Within r2SCAN+rVV10, triclinic Be3Sb2P4 [P-1, #2] is found to have a total magnetic moment per atom of 0.00 μB/atom. Within r²SCAN, tetragonal SrW5Si3 [I4/mmm, #139] is found to have a ρ_calc of 11.30 g/cc, an E_compound − E_competing phases of 154 meV/atom, a cohesive energy (E_coh) of 6.25 eV atom⁻¹ and a density of states at the Fermi level of 0.45 per eV per atom. Within r²SCAN, monoclinic ordered CaSn0.5Si0.5Te3 [C2/m, #12] is found to have a ρ_calc of 4.89 g/cc, an E_compound − E_competing phases of 59 meV/atom, a cohesive energy (E_coh) of 3.38 eV atom⁻¹ and a density of states at the Fermi level of 0.33 per eV per atom. Within r²SCAN, the (01-12) surface of MnNi2Al3 [P-3m1] is found to have an electron work function of 4.65 eV. tetragonal NbFe2Au7 [P4/mmm, #123] was studied in r²SCAN (remark: the magnetic order is undecided), where its max. atomic moment equals 3.28 Bohr magnetons, its saturation magnetisation μ_0M_s equals 0.46 T, its modulus of the electron spin polarization P(EF) equals 30 % and its lowest energy among non-FM spin configurations, referenced to FM equals 0.0 meV per magnetic atom. orthorhombic Mg3B6C8 [C2221, #20] was studied in r²SCAN, where its theoretical Eg equals 0.74 eV. The (1 1 0) face of tetragonal TiIn [P4/mmm, #123] was studied in GGA-PBEsol, where its surface energy γ equals 1.40 J/m2. The (2 1 0) face of tetragonal W4Tc [I4/m, #87] was studied in r²SCAN, where its surface energy γ equals 3.47 J/m2. Within r²SCAN, monoclinic CaMnFeHfO6 [P21, #4] is found to have a mean atomic volume of 10.8 Å^3/atom. cubic Pb2Cu2O7 [Fd-3m, #227] was studied in r2SCAN+U, where its total magnetic moment per atom equals 0.00 μB/atom. Within r2SCAN+DMFT at 600 K with a fixed double counting, rhombohedral CrTiN2 [R-3m, #166] (double counting: fixed, bands: r2scan, kelvin: 600) is found to have a magnetic-ion share of the DMFT DOS at the gap edge where that share is smaller (0 if gapless or if a wide band sets the gap) of 0.00 %. Within r2SCAN+U+rVV10, triclinic Co3O2(TeO3) [P-1, #2] is found to have a formation energy of -1.14 eV atom⁻¹. Ti3CrAl2N2 [P63/mmc] was studied in r²SCAN, where its formation energy equals -1.08 eV atom⁻¹. tetragonal WMn3Al4Si4 [P4/nmm, #129] was studied in PBEsol, at 300 K with vibrations, where its atomic volume at room temperature with phonon contributions (PBEsol) equals 12.68 Å^3/atom. Within HSE, tetragonal Ba2AlSi2O7Cl [P4bm, #100] is found to have a mean atomic volume of 14.7 Å^3/atom. Within r²SCAN, Ta4CuC [Cm] is found to have a mean atomic volume of 14.9 Å^3/atom. orthorhombic V3CoNi2Si3 [Pnma, #62] was studied in r²SCAN, where its G-modulus equals 105 GPa and its tensile modulus equals 263 GPa. rhombohedral Ba4Zr3Sn5O20 [R-3m, #166] was studied in r²SCAN, where its ρ_calc equals 6.51 g/cc and its cohesive energy (E_coh) equals 5.80 eV atom⁻¹. monoclinic Y2Zr2O2N2I3F [P21/m, #11] was studied in r2SCAN+rVV10, where its mean atomic volume equals 21.0 Å^3/atom. BaLaMnFeO6 [R3] was studied in r2SCAN+U, where its total magnetic moment per atom equals 0.80 μB/atom. Within r²SCAN, monoclinic Ba3LaCuAs4 [Pm, #6] is found to have a formation energy of -1.24 eV atom⁻¹. trigonal RbAgSnBi2 [P3m1, #156] was studied in r²SCAN, where its total magnetic moment per atom equals 0.00 μB/atom. Within r²SCAN, hexagonal PaIr3B2 [P6/mmm, #191] is found to have a formation energy of -0.71 eV atom⁻¹. Within r²SCAN, CaPtGa2O5 [Pnma] is found to have a ρ_calc of 6.94 g/cc, an E_compound − E_competing phases of 66 meV/atom and a cohesive energy (E_coh) of 5.04 eV atom⁻¹. triclinic Fe21Al8O40 [P1, #1] was studied in r2SCAN+U, where its formation energy equals -2.10 eV atom⁻¹. Within r²SCAN, monoclinic MgCdSi [P21/m, #11] is found to have a mean atomic volume of 21.2 Å^3/atom. orthorhombic MnAlSi [Pnma, #62] was studied in HSE, where its theoretical Eg equals 1.93 eV. Within r2SCAN+rVV10, orthorhombic La2Zn3P4 [Pmn21, #31] is found to have a ρ_calc of 5.39 g/cc, an E_compound − E_competing phases of 11 meV/atom and a cohesive energy (E_coh) of 4.06 eV atom⁻¹. triclinic GaAl2MoTe6 [P1, #1] was studied in r2SCAN+rVV10, where its formation energy equals -0.40 eV atom⁻¹. Within r²SCAN, orthorhombic TiCu3Si3 [Cmcm, #63] is found to have a mean atomic volume of 12.9 Å^3/atom. The (21-31) face of rhombohedral ZrTiVMn3 [R3m, #160] was studied in r²SCAN, where its surface energy γ equals 2.19 J/m2. The (1 0 0) face of orthorhombic MnPdGe [Pnma, #62] was studied in r²SCAN, where its electron work function equals 4.20 eV.